We ran MS2 on Li₂SrTaNbO₇ in P4/mmm (2 + 2 superlattice) (remark: doubtful: it includes the strain energy of another functional's geometry) and found that its formation enthalpy is -2.8 eV atom⁻¹.
We ran r2SCAN meta-GGA on HgZnSSe in P3m1 and found that its hole effective mass (harmonic mean over directions) is 0.205 mₑ.
When In₂Al₂AsP₂Sb in Pm is calculated with PBE+D3(BJ), the hole effective mass (harmonic mean over directions) is 0.152 mₑ.
When Zr₆AlSn in Pm3̄ is calculated with PET-OMat-S (machine-learned potential), the Hill shear modulus is 40.27 GPa, the Young's modulus E in the Hill approximation is 105.6 GPa, the c11 is 165.2 GPa, the c12 is 57.29 GPa, the c44 is 33.06 GPa and the Poisson's ratio (Voigt–Reuss–Hill average) is 0.311.